Computed values

| crystal | symmetry | system | theory | remark | result |
|---|---|---|---|---|---|
| SnGe3S2Se2 | R3m | (11-20) surface, 7.8 Å film | HSE06 | - | ionisation energy 5.10 eV |
| BaCu2InSe2S2 | Fmm2, orthorhombic | - | N12 | - | formation enthalpy -0.65 eV per atom |
| Hf2Ti7MnNb2N12 | Cm | close pair | r2SCAN+rVV10 | - | near-Fermi-level density of states (DOS, window half-width ≈ 0.4 eV) 0.388 states/eV per atom; spin polarization near the Fermi level -1.35 %; total magnetization of the cell 8.537 μ_B; highest spin moment of any atom 3.963 μ_B |
| CaGe2As2 | R-3m, rhombohedral | two-dimensional crystal, thickness 1 layer | HSE06 | doubtful: it includes the strain energy of another functional's geometry | formation enthalpy -0.37 eV per atom |
| Ti-Nb-Ru compound Ti2NbRu3 | - | (110) surface slab, film thickness ~9 Å, {110}-oriented with respect to the parent cubic axes | vdW-DF3-opt1 | - | vacuum work function 4.71 eV |
| strontium molybdenum fluoride (SrMoF6) | I4/m, tetragonal | (110) facet, d_slab = 13.0 Å | PBEsol | doubtful: the average over energy may be far from the value at the Fermi level itself, and can even change the other way | near-Fermi-level density of states (DOS, window half-width ≈ 0.2 eV) 0.801 states/eV per atom |
| Re2SSe3 | P-1, triclinic | substitutional phosphorus on the selenium site (site 2 of 3), substitution level 1/18 | MS-B86bl | - | total magnetization of the cell 0.998 μ_B; highest spin moment of any atom 0.264 μ_B |
| V-Al compound VAl12 | Im-3, cubic | (001) facet, d_slab = 11.3 Å | r2SCAN | doubtful: the cells may be in different spin or electronic states, so their differences needn't come from the stated change | near-Fermi-level density of states (DOS, window half-width ≈ 0.2 eV) 0.450 states/eV per atom |
| AgSe2O5 | P-1 | Cu substituting for Ag, 1 in 4 | PET-OMat-S (machine-learned potential) | doubtful: it includes the strain energy of another functional's geometry | substitution energy E_sub -0.83 eV |
| BaSbO3 | R-3, rhombohedral | - | r2SCAN | doubtful | conduction-band effective mass 0.28 mₑ |
| Ca4IrRh2PtSi4 | Pm, monoclinic | - | MACE-MPA-0 (machine-learned potential) | - | atomic volume 20.1 A^3/atom |
| tungsten titanium molybdenum carbide (WTi3Mo2C6) | C2/m, monoclinic | - | r2SCAN | - | near-Fermi-level density of states (DOS, window half-width ≈ 0.4 eV) 0.314 states/eV per atom |
| potassium rubidium titanium chloride (KRb2TiCl6) | R-3, rhombohedral | - | PBEsol | - | highest spin moment of any atom 0.829 μ_B; formation energy referenced to the R-3 phases of K3TiCl6 and Rb3TiCl6 -9.877 meV atom⁻¹ |
| β-Y2Si2O7 | C2/m, monoclinic | substitutional chromium on the silicon site, 16.7% Cr substitution | r2SCAN | - | total magnetization of the cell 2 μ_B; highest spin moment of any atom 1.588 μ_B |
| rubidium potassium osmium oxide (RbK2OsO4) | I-4m2, tetragonal | (100) facet, d_slab = 12.7 Å | r2SCAN+rVV10 | - | highest spin moment of any atom 0.457 μ_B |
| tantalum ruthenium nitride (Ta2RuN3) | P-62m, hexagonal | (10-10) facet, d_slab = 4.4 Å | r2SCAN | - | near-Fermi-level density of states (DOS, window half-width ≈ 0.2 eV) 0.977 states/eV per atom |